a single Ru adatom on Mo(110) with Zr in a quarter of its top layer
functional: DFT-PBEsol
remark: not checked against measurements; the added element's arrangement is assumed
minimum activation energy for surface diffusion by hopping: 1.512 eV

an O vacancy holding two H in amorphous InGaZnO4 (cooled at 3 K/ps), mean over sites
functional: DD-PBE0 + transition-state theory with r²SCAN prefactors
remark: a learned potential made the glass; not checked against measurements; in r2SCAN it would probably ionise first at some sites
log10 rate constant (s⁻¹) for the lowest-barrier formation of H2 from two metal-bound H, q = 0, T = 100 °C: -3.3
log10 rate constant (s⁻¹) for the lowest-barrier formation of H2 from two metal-bound H, q = 0, T = 250 °C: 1.5
log10 rate constant (s⁻¹) for the lowest-barrier formation of H2 from two metal-bound H, q = 0, T = 400 °C: 4.1

Al3 Ti1 (space group I4/mmm, tetragonal), Cl diffusing interstitially
functional: PBEsol on rescaled r²SCAN geometries
remark: not checked against measurements
diffusion barrier in the (001) plane without zero-point correction: 0.42 eV
ZPE-corrected (001) in-plane migration barrier (ZPE from r2SCAN): 0.39 eV

initially bare TiN(100), after replacing 5.6 N per nm² by 2 O each, reaction N(surface) + 2 H2O(g) → 2 O(surface) + NH3(g) + 1/2 H2(g), 0.71 nm² cell
functional: RPBE//r²SCAN+rVV10
remark: not checked against measurements; a rebuilt layer, which a real surface needn't reach
integral reaction energy at this coverage, averaged from zero coverage: -1.65 eV
mean energy of reaction for raising the coverage from 2.8 per nm² to this value: -2.05 eV

CHCHCHC(CH)CHC* → CCHCHC(CH)CHC* + H* on Ru(0001)
functional: rev-vdW-DF2
remark: this method missed its lab check
activation energy from the adsorbed reactant: 0.25 eV

an adlayer of MeCp on Si-terminated ZrSi2(021) (axes c < a < b), 0.92 nm² cell
functional: RPBE//rev-vdW-DF2
remark: not checked against measurements
mean reaction energy per adsorbate for forming the adlayer from CH4(g) and H2(g), at 1.1 nm⁻²: 7.21 eV
mean reaction energy per adsorbate for forming the adlayer from CH4(g) and H2(g), at 2.2 nm⁻²: 7.47 eV
mean reaction energy per adsorbate for forming the adlayer from CH4(g) and H2(g), at 3.3 nm⁻²: 7.68 eV
mean reaction energy per adsorbate for forming the adlayer from CH4(g) and H2(g), at 4.4 nm⁻²: 7.99 eV
mean reaction energy per adsorbate for forming the adlayer from CH4(g) and H2(g), at 5.5 nm⁻²: 8.55 eV

polar orthorhombic (Pca21) Hf0.5Zr0.5O2 with Si on 3.12% of the cation sites, stress-free, one quasi-random Zr16Hf15SiO64 cell, uniform polarization reversal with the polar and spacer layers swapping roles
functional: DFT-PBEsol
remark: not checked against measurements; another path to the same state is lower
ferroelectric switching barrier: 77.6 meV per formula unit

saturated AlN(10-10) with one Al–NH2 bond per topmost Al and one N–H bond per topmost N, band of the antisymmetric N-H stretch of weakly hydrogen-bonded NH2 bonded to Al and Hf (one mode per cell) at the reacting site after the step N-H* + Hf(NEtMe)4 → N-Hf(NEtMe)3* + HNEtMe, 0.9 nm² cell
functional: rev-vdW-DF2
remark: the product may have lower forms
harmonic frequency: 3322 cm⁻¹